First-principles data

| Crystal | Functional | Calculated band gap [eV] |
|---|---|---|
| 1T-HfTe$_2$ | HSE | 0.0 |